BaMg5Sb4 in P-3m1
functional: r2SCAN+rVV10 and r2SCAN
mean longitudinal optical phonon energy: 23 meV

O3ScY in Ibca
functional: r2SCAN meta-GGA
coefficient of thermal expansion (CTE) in the a direction at 300 K: 7.3 10⁻⁶/K
thermal expansion coefficient along the b axis at 300 K: 8.2 10⁻⁶/K
linear thermal expansion coefficient along the c axis at 300 K: 7.5 10⁻⁶/K

LaAg(CO3)2 in C2/c, holes
functional: HSE06 + spin-orbit coupling
remark: The holes are so heavy that they may hop rather than move in bands, which the calculation assumes
Seebeck coefficient at 300 K and a carrier concentration of 1e+18 cm⁻³: 810 uV/K
Seebeck coefficient at 300 K and a carrier concentration of 1e+19 cm⁻³: 612 uV/K
Seebeck coefficient at 300 K and a carrier concentration of 1e+20 cm⁻³: 413 uV/K
Seebeck coefficient at 300 K and a carrier concentration of 1e+21 cm⁻³: 213 uV/K

As2SnZn in R3m, electron carriers
functional: HSE06 + spin-orbit coupling
(PF/τ)_max (300 K): 8.4 ×10¹⁰ W/(m K² s)
(PF/τ)_max (600 K): 26 ×10¹⁰ W/(m K² s)
(PF/τ)_max (900 K): 49 ×10¹⁰ W/(m K² s)

BaPt4As6 in C2/c
functional: r2SCAN meta-GGA
phonon free energy at 50 K: 31 meV per atom
phonon free energy at 100 K: 27 meV per atom
phonon free energy at 200 K: 8 meV per atom
phonon free energy at 298 K: -22 meV per atom
phonon free energy at 600 K: -157 meV per atom
phonon free energy at 1000 K: -395 meV per atom

Ba2CaMg2O16Si4Sr3 in Pm
functional: r2SCAN meta-GGA
mean ε∞: 3.15

Te3SeO8 in P-1, electrons
functional: r2SCAN + spin-orbit coupling
Seebeck coefficient at 300 K and a carrier concentration of 1e+18 cm⁻³: -583 uV/K
Seebeck coefficient at 300 K and a carrier concentration of 1e+19 cm⁻³: -386 uV/K
Seebeck coefficient at 300 K and a carrier concentration of 1e+20 cm⁻³: -198 uV/K
Seebeck coefficient at 300 K and a carrier concentration of 1e+21 cm⁻³: -76 uV/K

B2Er2Na2O7 in P21/c
functional: r2SCAN meta-GGA
r.m.s. amplitude of vibration of sodium parallel to the a axis at 298 K: 0.103 angstrom
r.m.s. amplitude of vibration of sodium parallel to the b axis at 298 K: 0.134 angstrom
r.m.s. amplitude of thermal vibration of Na along the c-axis at T = 298 K: 0.114 angstrom
r.m.s. amplitude of vibration of erbium parallel to the a axis at 298 K: 0.067 angstrom
r.m.s. amplitude of vibration of erbium parallel to the b axis at 298 K: 0.061 angstrom
r.m.s. amplitude of thermal vibration of Er along the c-axis at T = 298 K: 0.067 angstrom

Ni5O15Sr6 in R32
functional: r2SCAN+U and HSE06
remark: signs depend on the cell's orientation
piezoelectric constant d11: -1.1 pC/N
piezoelectric constant d14: -3.0 pC/N

Al2Ge2O7 in C2/c
functional: r2SCAN meta-GGA
single-axis rms displacement u_rms (Al, 298 K): 0.065 angstrom
single-axis rms displacement u_rms (Ge, 298 K): 0.064 angstrom
single-axis rms displacement u_rms (O, 298 K): 0.087 angstrom

CrMo2O8Tl in Pnma
functional: r2SCAN+U
maximum phonon wavenumber: 999 cm⁻¹
maximum longitudinal phonon frequency at the Gamma point: 998 cm⁻¹
average phonon frequency: 369 cm⁻¹
equivalent Debye temperature for the first phonon frequency moment: 708 K
largest frequency gap in the phonon band structure: 330 cm⁻¹
ZPVE: 68.6 meV per atom

Hf5Si4 in P41212, temperature: 300 K
functional: r2SCAN meta-GGA
frequency below which phonons contribute 50% of κL in 100 nm grains: 62 cm⁻¹
frequency below which phonons contribute 90% of κL in 100 nm grains: 92 cm⁻¹